Crystal; Space group; System; Method; Isotropic part of the surface stress tensor (positive for tension) [N/m]
Sc5Rh (100) surface; C2/m; outermost layer Sc, subsurface Sc and ScRh; r2SCAN; 1.5
CaCo2Ga3 (100) surface; Cmcm; outermost layer a half layer of CaGa, subsurface Ga; r2SCAN; 1.0
NdAuSb; P63/mmc; (10-14) surface, ending in Au over Sb; r2SCAN; 1.0
KBiP2S6 (001) surface; P21; outermost layer a half layer of K, subsurface S; r2SCAN; 0.1